Computed values

formula; symmetry; theory; remark; total magnetic moment per atom [μ_B/atom]
Au1 Ca2 In1; P4/mmm, no. 123; DFT-r2SCAN; -; 0.00
Ca1 Dy3 Mn4 Si4; P4mm, no. 99; DFT-r2SCAN; 4f moments left out; 0.00
O2 Ti5; C2/m, no. 12; DFT-r2SCAN; -; 0.00
Pb2 S1 Te1; R-3m, no. 166; DFT-r2SCAN; -; 0.00
Cd2 O4 Si1; Imma, no. 74; DFT-r2SCAN; -; 0.00
La5CS4; C2/m; DFT-r2SCAN; -; 0.00
Ge1 Ta1 Y1; P4/nmm, no. 129; DFT-PBEsol; -; 0.17
Hf1 Os1 Si1; Ima2, no. 46; DFT-r2SCAN; -; 0.00
La5 S2 Te5; C2/m, no. 12; r2SCAN+rVV10; -; 0.00
Ga12 Pt1 Tb4; Im-3m, no. 229; DFT-r2SCAN; 4f moments left out; 0.00
Cu2HgSiTe2Se2; C2; r2SCAN+rVV10; -; 0.00
Zn2TeO5; C2/c; DFT-r2SCAN; -; 0.00
Mg5Te4S; I-4; r2SCAN+rVV10; -; 0.00
Al2SnTe; I-42d; DFT-r2SCAN; -; 0.00
ScVO2(SO3)2; P21/c; DFT-HSE06; -; 0.00
Li1 P3 Si2; Cmc2_1, no. 36; r2SCAN+rVV10; -; 0.00
Bi4 In2 Se9; P-3c1, no. 165; HSE06+D3; -; 0.00
Hf5Al3C; P63/mcm; DFT-r2SCAN; -; 0.00
Ba2 O4 Si1; I4/mmm, no. 139; r2SCAN0; -; 0.00
O9 Sr4 Ta2; P-3c1, no. 165; DFT-HSE06; -; 0.00
Bi1 Sc2 Te1; P6_3/mmc, no. 194; r2SCAN+rVV10; -; 0.00
Cd4 Te5 Zn1; R3m, no. 160; DFT-HSE06; -; 0.00
Ag4 Hf1 Te4; I-42m, no. 121; DFT-r2SCAN; -; 0.00
Pb1 Se1 Sn1 Te1; R3m, no. 160; DFT-r2SCAN; -; 0.00
Ag2 Be1 Si1 Te4; I-4, no. 82; r2SCAN+rVV10; -; 0.00
Fe3GaSi2; P6/mmm; DFT-r2SCAN; -; 0.00
Ba4 Nb3 O12; P6_3mc, no. 186; DFT-r2SCAN; the magnetic order is undecided; 0.05
Y3NiZn3Ge2; P-62m; DFT-r2SCAN; -; 0.00
Ag2Zn3; C2/m; r2SCAN+rVV10; -; 0.00
C5 Hf4 U1; R-3m, no. 166; DFT-r2SCAN; -; 0.00
In5 Mg7; Cmmm, no. 65; DFT-r2SCAN; -; 0.00
NiRh2Te2; Ibam; DFT-r2SCAN; -; 0.00